Calculated properties

formula	symmetry	case	method	remark	computed band gap [eV]
V2Se8I	#97	+1.5% strain along [110], no Poisson relaxation	DFT-PBEsol	doubtful: the gap is so narrow that the bands may be crossed or inverted	0.08
CsPbBr2I	#123	biaxially strained by +0.8% in the (100) plane	GW (G0W0 from PBE)	-	2.10